Calculated properties

Compound & Symmetry & Functional & Magnetic moment [μB/atom] \\
\hline
Bi1 Mo3 & P4/nmm, no. 129 & r2SCAN+rVV10 & 0.0 \\
Ba6 Mo4 Nb3 O21 & R-3, no. 148 & r2SCAN & 0.0 \\